* BaSr3Zn2 (P4mm): SevenNet-0 (machine-learned potential) volume 40 Å³ per atom